Cu2O(100) with 5.6 bridging OH per 100 Å² (model for the native oxide on copper), HfCl4 adsorbed on a full inhibitor layer of ethanol (bound by EtOH + OH* → C2H5O* + H2O; 5.6 per nm²), 1.43 nm² cell | r2SCAN+rVV10 (remark: not checked against measurements) | molecular E_ads, negative for exothermic adsorption: -0.36 eV
gaseous AlH(NMe3), name: hydrido(trimethylamine)aluminium | ωB97M-V//ωB97X-D3(BJ) (remark: not checked against measurements; more diffuse functions might bind the anion more; the ion is at best metastable; a dipole-bound anion wouldn't show in this basis) | EA_ad (anion is a loosely bound fragment complex): -0.48 eV
non-crystalline In-Zn oxide of metal composition In:Zn = 1:3, O atom (bonded to 4 Zn at 1.96 to 2.14 Å), defect-free, quenched sample 3 | LAK on r2SCAN geometries (remark: such values missed their lab check; a learned potential made the glass; the sign means little, as η is near 1) | NQCC C_Q for ¹⁷O: -2.17 MHz
clean Mo(110) surface, Cl atom (bonded to 3 Mo of the surface) of the adsorbed product of the step TaCl5 → TaCl4* + Cl*, coverage 0.89 per nm² | r2SCAN ΔSCF on r2SCAN+rVV10 geometries (remark: not checked against measurements; the product may have lower forms) | Cl 2p3/2 core-electron binding energy (CEBE) shift, with the work function of the surface without adsorbate added, vs. the mean CEBE of the inequivalent Cl atoms attached to Ta in an isolated TaCl5 molecule: -2.03 eV | initial-state part of the Cl 2p3/2 shift (relative to Cl bonded to Ta in gaseous TaCl5, the mean over its unlike such atoms, after adding the adsorbate-free surface's work function): 0.52 eV | final-state (screening) part of the Cl 2p3/2 shift (relative to Cl bonded to Ta in gaseous TaCl5, the mean over its unlike such atoms, after adding the adsorbate-free surface's work function): -2.55 eV
Si32P4O74 model of phosphosilicate glass with one phosphorus atom per eight silicon atoms, reaction P=O + NH3 → P(NH2)-OH of one molecule with one P=O bond, at one 1.45 Å bond picked as typical, with the attacked P bonded to 4 O, and the double bond's O to 1 P | PBE0-D3(BJ) on r2SCAN+rVV10 geometries (remark: barely checked against measurements; the glass is a bond-switching model; probably about 0.2 eV too low, to judge by coupled cluster on molecules) | barrier height ΔE‡ relative to the infinitely separated molecule and glass: 1.45 eV | activation barrier ΔE‡ referenced to the molecule's most stable precursor state at the bond: 1.86 eV
boron nitride (F-43m), Se_N at the (111) CTB, a rotation twin, charge +1 | PBEsol on r2SCAN geometries (remark: not checked against measurements) | dopant segregation energy at the site closest to the fault plane, taken from the side of the polar fault with the lower dopant energy, negative values meaning segregation is favored: -0.169 eV
reaction Rh(acac)3(g) + 9 HCHO(g) → Rh(s) + 9/2 C2H4(g) + 15 CO(g) + 21/2 H2(g), acac: acetylacetonate | rev-vdW-DF2 (remark: this method missed its lab check, putting depositions too far uphill) | electronic contribution to the reaction energy: 14.12 eV | reaction free energy ΔG(T = 200 °C, pi = 1 bar for each gas): -2.14 eV | reaction free energy ΔG(T = 300 °C, pi = 1 bar for each gas): -4.98 eV | reaction free energy ΔG(T = 400 °C, pi = 1 bar for each gas): -7.81 eV
scandium trialuminide (Pm-3m), Ru_Sc at the (111) APB, with a shift of 1/2[1-10] | PBEsol on rescaled r2SCAN geometries (VASP) (remark: not checked against measurements; the reference site may not be converged; a lower structure may be missing) | segregation energy at the site closest to the fault plane (negative = bound): -0.922 eV
TiN(111), with a full layer of O in the places of the next N, and H on one O in three, Cl atom (bonded to Mo; accepting an H bond from O; one of 3 alike) of intact adsorbed MoCl5, coverage 1.08 per nm² | PBEsol ΔSCF on r2SCAN+rVV10 geometries (remark: its lab check passed, but had no case like this; an idealized termination; may be in another magnetic state; a bond of the surface opens) | Cl 2p3/2 binding energy (referenced to the Fermi level, calibrated to one measured line): 197.71 eV
clean RuAl(110) slab, surface Ru atom (bonded to 6 Al and 4 Ru, and to W of the adsorbate; 0.1 Å above the adsorbate-free surface's top heavy atom) beside reacted WF6 (split into F4W (on Al and Ru) and 2 × F (on Al and Ru)), coverage 1.00 per nm² | r2SCAN on r2SCAN+rVV10 geometries (remark: other products may be lower) | net Bader charge of the ruthenium atom in the ground state: -1.87 e | net Bader charge of the core-ionized ruthenium atom, core-hole charge included: -1.84 e
t-BaTiO3(001) (space group P4mm) between Co-terminated CoAl(001) electrodes in short circuit, 16 cation planes thick, ending in TiO2 below and BaO above, CsCl-type CoAl strained to fit the film, abrupt single-domain model | r2SCAN+rVV10 (remark: not checked against measurements; carriers spilled into the film in r2SCAN+rVV10, so barriers and fields reflect a pinned band edge, not the interface) | VTE at which both polarities are equally favorable in energy (first-order estimate): 0.03 V
an extra Co atom in porous organosilicate glass (SiCOH) with two methyl groups to three Si, charge +2, Fermi level at mid-gap, mean over cells' lowest sites | PBEsol on r2SCAN geometries (remark: not checked against measurements; the glass is a bond-switching model) | insertion energy relative to bulk Co: 5.55 eV | solution energy with a gas-phase Co atom as reference: -0.27 eV
H-transfer step from adsorbed CNH to the Ru(0001) surface, CNH* → CN* + H* | rev-vdW-DF2 (remark: not checked against measurements) | reaction energy at infinite separation of the adsorbed species: -0.20 eV
InGaZnO4 in the amorphous state, O atom (bonded to 2 In and 1 Ga; 3.89 Å from the defect) at an O vacancy (charge +2; the missing O was bonded to 1 Ga and 2 Zn; nearest metals Zn at 2.2 Å, Ga at 2.5 Å, Zn at 2.8 Å, Ga at 3.1 Å and Ga at 3.5 Å) | DFT-r2SCAN (remark: not checked against measurements; a learned potential made the glass; without the cell's charged background, about 0.2 eV higher per unit of positive charge; with the core hole its sign may differ) | initial-state contribution to the O 1s binding energy shift from the average over O atoms in the defect-free film: -0.37 eV | initial-state O 1s core-level binding energy shift relative to the same atom in the defect-free structure: 0.16 eV
bare (-111) surface of monoclinic ZrO2, Cl atom (in Cl4Si2; bonded to Si; Cl-Si 2.05 Å) of reacted Si2Cl6 (split into Cl4Si2 (on O and Zr) and 2 × Cl (on Zr)), coverage 0.75 per nm² | PBEsol ΔSCF on r2SCAN+rVV10 geometries (remark: its lab check passed, but had no case like this; other products may be lower) | Cl 2p3/2 binding energy (referenced to the vacuum level of the adsorbate-free surface, calibrated to one measured line): 205.63 eV
a single Cu adatom on Ni(100) | transition-state theory on r2SCAN+rVV10 with RPBE's prefactor (remark: this method missed its lab check on barriers) | single-path hopping rate in the most favourable direction at 25 °C: 450 s⁻¹ | single-path hopping rate in the most favourable direction at 100 °C: 43000 s⁻¹ | single-path hopping rate in the most favourable direction at 250 °C: 7.6e+06 s⁻¹ | single-path hopping rate in the most favourable direction at 400 °C: 1.4e+08 s⁻¹
non-crystalline In-Ga oxide of metal composition In:Ga = 3:1, In atom (bonded to 5 O at 2.01 to 2.23 Å), defect-free, quenched sample 4 | r2SCAN with semicore states (remark: such values missed their lab check, which had only other elements; a learned potential made the glass) | ¹¹⁵In quadrupolar coupling constant C_Q: -303 MHz
outward diffusion of O at the Al-terminated γ-TiAl(110) surface, indices of the four-atom cell, the most weakly bound atom of an adsorbed layer of 4.4 O atoms/nm² (3 per cell), with the others left on the surface, from its most stable site up to 2.15 Å deep to that on the surface | RPBE on rescaled rev-vdW-DF2 geometries (remark: not checked against measurements; the shallow and deep sites lie at nearly one depth) | overall electronic energy barrier (w/o ZPVE): 0.79 eV
gas-phase reaction B(OSiMe3)3 → B(OSiMe3)2 + OSiMe3 | a collision-limit estimate on CCSD(T)//PBE0-D3(BJ) (remark: not checked against measurements) | upper bound on log10(k∞/s⁻¹) at 200 °C: -48.3 | upper bound on log10(k∞/s⁻¹) at 300 °C: -36.0 | upper bound on log10(k∞/s⁻¹) at 400 °C: -27.4
the gas-phase reaction GaF3(NHMe2) → GaF3 + HNMe2 | ωB97M(2)//PBE0-D3(BJ) (remark: this method missed its lab check) | BDE_298: 178.9 kJ mol⁻¹
Si2N2O in the amorphous state, one H2O molecule, at one cell's lowest site, centred 3.14 Å from the nearest atom of the undisturbed glass, closest contact H to N 2.48 Å, at rest | r2SCAN+rVV10 (remark: a learned potential made the glass; for the intact gas, which may also react with the glass) | molecular Bader charge: 0.00 e | maximum bond length in the molecule: 0.972 Å | maximum host-atom displacement: 0.03 Å | glass strain energy: 0.03 eV
wurtzite aluminum nitride (P63mc), Li-for-Al substitution, neutral, 2 unpaired electrons, 1e20 defects/cm³, averaged over directions | PBEsol (partly with r2SCAN force constants) + T-matrix and Boltzmann transport (remark: the same calculation in r2SCAN missed its lab check; leaves out scattering by the defect's spin or reorientation; the change in the bonds probably reaches beyond the atoms calculated; rough, as its electronic state depends on the k-points; sensitive to a small gap between the defect's levels) | lattice thermal conductivity κL at 200 K: 181 W/(m K) | lattice thermal conductivity κL at 400 K: 102 W/(m K) | lattice thermal conductivity κL at 600 K: 74.1 W/(m K)
amorphous In2O3, O atom (bonded to 4 In at 2.14 to 2.33 Å), defect-free, quenched sample 4 | r2SCAN with semicore states (remark: such values missed their lab check; a learned potential made the glass) | NQCC C_Q for ¹⁷O: 2.63 MHz
amorphous HfO2 surface with an OH density of 6.7 nm⁻², reaction O-[C3H9Si]* + Hf(OtBu)4 → O-Hf(OtBu)3* + [C3H9Si]OtBu (Hf(OtBu)4 = tetrakis(tert-butoxo)hafnium) at a full inhibitor layer of (dimethylamino)trimethylsilane (bound by SiMe3(NMe2) + H* → SiC3H9* + C2H7N; 2.5 per nm²), less one molecule per cell,, 1.19 nm² cell, gas at 10 Pa | transition-state theory on HSE06-D3(BJ)//r2SCAN+rVV10 (remark: not checked against measurements; an unconfirmed saddle; crowded by its periodic images; one patch of a glass that a learned potential made; the separated products may be too high; with estimated vibrations) | log₁₀ of the net reaction rate per surface site (s⁻¹) at 150 °C, side reactions ignored: -17.0 | log₁₀ of the net reaction rate per surface site (s⁻¹) at 250 °C, side reactions ignored: -15.3 | log₁₀ of the net reaction rate per surface site (s⁻¹) at 350 °C, side reactions ignored: -14.1